Simulation summary

With r2SCAN meta-GGA, we obtain for CeSiO4 in I41/amd a rms displacement along one axis at 0 K (Ce) of 0.030 Å, a rms displacement along one axis at 0 K (Si) of 0.040 Å and a rms displacement along one axis at 0 K (O) of 0.058 Å.
Calculations on Pt4SeS3 in P-4m2 with r2SCAN meta-GGA yield a band edge's slope at 300 K (conduction edge at a fixed lattice) of -0.15 meV/K, a band edge's zero point shift (conduction edge at a fixed lattice) of -18 meV and a band edge's shift at 300 K (conduction edge at a fixed lattice) of -51 meV.
Calculations on Br₇Nb₃Se in P3m1 with r2SCAN+rVV10 yield a highest phonon frequency of 334 cm-1, a highest longitudinal phonon frequency at gamma of 333 cm-1, a mean phonon frequency of 159 cm-1, a Debye temperature of the mean phonon frequency of 304 K, a widest phonon gap of 31 cm-1 and a zero point energy of 29.5 meV/atom.
Calculations on NaEr(SO4)2 in P21/m with r2SCAN meta-GGA yield a mean phonon frequency (Na) of 166 cm-1, a mean phonon frequency (Er) of 132 cm-1, a mean phonon frequency (S) of 696 cm-1 and a mean phonon frequency (O) of 516 cm-1.
With r2SCAN meta-GGA, we obtain for BiO₆SrTe in P3̄1c (remark: has imaginary modes; without LO-TO splitting) a top optical phonon of 665 cm-1.
With r2SCAN + SOC, we obtain for electrons in LiGaS2 in Pna21 a highest power factor over relaxation time (300 K) of 21 ×10¹⁰ W/(m K² s), a highest power factor over relaxation time (600 K) of 39 ×10¹⁰ W/(m K² s) and a highest power factor over relaxation time (900 K) of 54 ×10¹⁰ W/(m K² s).
With r2SCAN and r2SCAN+rVV10, we obtain for HfP₂Se₆ in R3 (remark: signs depend on the cell's orientation) an electrons' part of the Pockels coefficient (r22) of 0.51 pm/V, an electrons' part of the Pockels coefficient (r33) of -0.43 pm/V, an electrons' part of the Pockels coefficient (r41) of 0.00 pm/V, an electrons' part of the Pockels coefficient (r11) of -0.05 pm/V, an electrons' part of the Pockels coefficient (r51) of 0.06 pm/V and an electrons' part of the Pockels coefficient (r13) of 0.04 pm/V.
Calculations on double perovskite Ba₂CoO₆Re with r2SCAN+U (remark: without LO-TO splitting) yield a top optical phonon of 767 cm-1.
Calculations on conduction electrons in Nb₂FePdSn₂ intermetallic in I4̄2d with r2SCAN + SOC (remark: The undoped crystal's own electrons and holes change the coefficient by 10 μV/K or more up to 10¹⁸ per cm³ at 600 K and up to 10¹⁹ at 900 K, and the second set's often at heavier doping and lower temperature too. Those values hang on the gap, and on giving electrons and holes the same relaxation time. HSE06 gives these bands a gap of 0.81 eV) yield a Seebeck coefficient at 900 K (doping 1e+18 per cm³) of -110 μV/K, a Seebeck coefficient at 900 K (doping 1e+19 per cm³) of -263 μV/K, a Seebeck coefficient at 900 K (doping 1e+20 per cm³) of -331 μV/K and a Seebeck coefficient at 900 K (doping 1e+21 per cm³) of -156 μV/K.
Calculations on ordered CuIn₀.₅Al₀.₅Se₁.₅S₀.₅ in P1 with r2SCAN meta-GGA yield an energy above hull of 24 meV/atom, a cohesive energy of 3.73 eV/atom and a density of 5.04 g/cm³.
Calculations on the yttrium manganese oxide YMn₂O₅ in Pbam with r2SCAN+U yield a mean phonon frequency (Y) of 184 cm-1, a mean phonon frequency (Mn) of 323 cm-1 and a mean phonon frequency (O) of 462 cm-1.
Calculations on TeSeF in P-1 (at 300 K) with r2SCAN+rVV10 yield a frequency below which heat is carried (50%) of 51 cm-1 and a frequency below which heat is carried (90%) of 134 cm-1.